rVV10 predicts that a neutral V_Sn center in SnGeO4 (P-3m1) (24 atoms per supercell, pure elements as reference) has a formation energy of 9.44 eV.
vdW-DF-cx gives a neutral Ta_Nb center in TaNbAsP (Imm2) (36 atoms per supercell, pure elements as reference) (remark: doubtful: it includes the strain energy of another functional's geometry) a formation energy of 0.24 eV.
PET-OMat-S (machine-learned potential) predicts that a neutral V_Si center (next to 1 Mo, 5 Si and 4 W) in W2MoSi6 (Fmmm) (27 atoms per supercell, pure elements as reference) has a formation energy of 2.29 eV.
PBE+D3(BJ) predicts that a neutral Ge_S center in GeS2 (P4_2/nmc) (sulfur-rich, 24 atoms/cell) has a formation energy of 2.56 eV.
PET-OMAD-S (machine-learned potential) gives a neutral V_Si center (site 6 of 8) in GeSi2 (P3m1) (silicon-rich, 36 atoms/cell) a formation energy of 2.99 eV.
DFT-PBE gives a neutral Al_P center (site 2 of 2) in Al3P2As (P3m1) (-1.2% biaxial strain in the (0001) plane (cubic {111}), 24-atom supercell, referenced to the pure elements) (remark: doubtful: it includes the strain energy of another functional's geometry) a formation energy of 3.98 eV.
PET-OMAD-S (machine-learned potential) predicts that a neutral H_i center in YSc2N3 (P-3m1) (36 atoms per supercell, pure elements as reference) has a formation energy of 0.50 eV.
DFT (LDA) predicts that a neutral Se vacancy in Mn2SeTe (Cm) (32-atom cell, from the pure elements) (remark: doubtful: it includes the strain energy of another functional's geometry) has a formation energy of 4.86 eV.
r2SCAN+SOC predicts that a neutral v_V center in C15 TaV2 (Fd-3m) (vanadium-rich, 24 atoms/cell) (remark: doubtful: it includes the strain energy of another functional's geometry) has a formation energy of 2.88 eV.
DFT-r2SCAN gives a neutral V_Mo center (site 2 of 2) in NbMoN2 (P3m1) (32 atoms per supercell, pure elements as reference) a formation energy of 0.77 eV.
DFT-PBEsol gives a neutral Pb_Se center (next to 4 Pb and 2 Sn) in SnPbSe2 (P4/mmm) (32 atoms per supercell, pure elements as reference) a formation energy of 2.42 eV.
PET-OMat-S (machine-learned potential) gives a neutral Al_i center in InGa2AlP4 (R3m) (32 atoms per supercell, pure elements as reference) a formation energy of 2.51 eV.
DFT-PBEsol gives a neutral O vacancy (site 3 of 3) in θ-Al2O3 (C2/m) (30-atom cell, O-rich) a formation energy of 6.75 eV.
WC predicts that a neutral V_In center (next to 3 As and 1 P) in In2GaP2As (P3m1) (24 atoms per supercell, pure elements as reference) (remark: doubtful: it includes the strain energy of another functional's geometry) has a formation energy of 2.92 eV.
DFT-PBEsol predicts that a neutral V_La center in NaLaZr2O6 (Imm2) (40 atoms per supercell, pure elements as reference) has a formation energy of 11.86 eV.
DFT-r2SCAN gives a neutral V_O center (next to 1 Cu and 1 Li) in LiLa4CuO8 (Cmmm) (28 atoms per supercell, pure elements as reference) (remark: doubtful: it includes the strain energy of another functional's geometry) a formation energy of 2.77 eV.
DFT-PBEsol gives a neutral V_N center (next to 3 Ti and 3 Zr) in ZrTi2N3 (P-3m1) (24 atoms per supercell, pure elements as reference) a formation energy of 3.20 eV.
DFT-PBEsol predicts that a neutral V_O center in sinoite (Si2N2O) (40 atoms per supercell, pure elements as reference) (remark: doubtful: it includes the strain energy of another functional's geometry) has a formation energy of 5.37 eV.
DFT-PBEsol predicts that a neutral V_Si center (site 1 of 2) in NbSi2C3 (P3m1) (24 atoms per supercell, pure elements as reference) has a formation energy of 5.93 eV.
PBE+D3(BJ) predicts that a neutral V_Al center in LaBiAl2O6 (I-42m) (40 atoms per supercell, pure elements as reference) (remark: doubtful: it includes the strain energy of another functional's geometry) has a formation energy of 12.26 eV.
DFT-PBE predicts that a neutral V_O center (next to 1 Ti) in Ba2TiSnO6 (Amm2) (30 atoms per supercell, pure elements as reference) (remark: doubtful: it includes the strain energy of another functional's geometry) has a formation energy of 5.33 eV.
optB88-vdW gives a neutral V_Pd center in CaPd2As2 (I4/mmm) (25 atoms per supercell, pure elements as reference) a formation energy of 0.39 eV.
DFT-PBEsol predicts that a neutral V_O center (next to 3 Ga) in In2GaAlO6 (P-6m2) (30 atoms per supercell, pure elements as reference) has a formation energy of 4.38 eV.
PW91 gives a neutral Cu_In center in In2Cu (Fm-3m) (copper-rich, 24 atoms/cell) (remark: doubtful) a formation energy of 0.91 eV.